HF-induced Ge-Ge bond breaking in GeH(GeH₃)F-GeH₃ (a germanium cluster model) in water, 3 added explicit waters, c(etchant) = 1 mol/L, direct no-adduct path instead of the lowest path located by ωB97M-V/C-PCM//B3LYP-D4 (remark: this method missed its lab check; ωB97M-V's barriers for Ge and SiGe are far above those from measured etch rates) → Gibbs free energy barrier at 25 °C (largest rise from the reactants or any preceding minimum) 164.3 kJ mol⁻¹
HF adsorbed on hydroxylated monoclinic ZrO₂(-111), with 2.3 terminal OH, 2.3 bridging OH and 2.3 H₂O per nm², molecular adsorption, coverage 0.75 nm⁻² by r2SCAN+rVV10 (remark: not checked against measurements; at best metastable, as a reacted form is lower in r2SCAN+rVV10) → adsorption energy (negative if bound) -0.83 eV